{"compound": "Al2O3 on Ga-terminated GaAs(001)", "system": "O atom (bonded to 1 Al at 1.78 Å and 2 Ga at 1.87 to 2.08 Å; 2.1 Å from the defect's centre; 0.4 Å into the amorphous Al2O3 from the interface) at a Ga dangling bond (backed by two As and one O) (charge -1; 0.1 Å into the GaAs from the interface) in a stack", "method": "PBEsol ΔSCF on HSE06 geometries", "remark": "atoms' shifts narrowly missed their lab check; one small model of the interface", "change in the same atom's O 1s binding energy on introducing the defect [eV]": -0.94, "initial-state contribution to the O 1s core-level shift relative to the same atom without the defect [eV]": -0.77, "O 1s chemical shift due to final-state effects, relative to the same atom in the defect-free system [eV]": -0.17}